[ωB97M-V/C-PCM//B3LYP-D4 with no outer waters and a literature proton hydration energy] dissociation of [Pt(OH)3(H2O)3]⁺ into [Pt(OH)4(H2O)2] and H⁺ in aqueous solution (remark: the same calculation in ωB97M-V/SMD missed its lab check): negative base-10 logarithm of the acid dissociation constant at 25 °C = -1.6
[r2SCAN-D4/SMD//B3LYP-D4 with 12 explicit outer waters] aqueous equilibrium [Sn(H2O)6]⁴⁺ ⇌ [Sn(OH)(H2O)5]³⁺ + H⁺ (remark: the same calculation in ωB97M-V/SMD missed its lab check; the method's mean absolute error on like measurements is 2.6 log units): negative base-10 logarithm of the acid dissociation constant at 25 °C = -7.2
[PBE0-D3(BJ)/SMD//B3LYP-D4 with 12 explicit outer waters] loss of H⁺ from the neutral complex [ZrCl3(OH)(H2O)2] to give [ZrCl3(OH)2(H2O)]⁻ in water (remark: the same calculation in ωB97M-V/SMD missed its lab check; the method's mean absolute error on like measurements is 2.2 log units): negative base-10 logarithm of the acid dissociation constant at 25 °C = 2.8
[DLPNO-CCSD(T)/CBS//B3LYP-D4 plus ωB97M-V/SMD solvation with no outer waters and a literature proton hydration energy] reversible dissociation of C3H4N2(aq) to C3H3N2⁻(aq) and H⁺(aq), ligand, in any protonation state: imidazole (remark: the same calculation in ωB97M-V/SMD missed its lab check; the method's mean absolute error on like measurements is 3.2 log units): negative base-10 logarithm of the acid dissociation constant at 25 °C = 18.2